{"compound": "cubic boron arsenide", "space_group": "F-43m", "system": "Si–Si complex (Si_As–Si_B), charge state 0", "method": "r2SCAN", "remark": "such values missed their lab check; one k-point can split like atoms by about 0.3 eV", "initial-state As 3d binding-energy shift from the perfect crystal (mean over 3 atoms 2.9 Å from the defect's centre) [eV]": 0.15, "initial-state As 3d binding-energy shift from the perfect crystal (mean over 5 atoms 3.5 Å from the defect's centre) [eV]": -0.06, "initial-state As 3d binding-energy shift from the perfect crystal (mean over 3 atoms 4.1 Å from the defect's centre) [eV]": -0.13}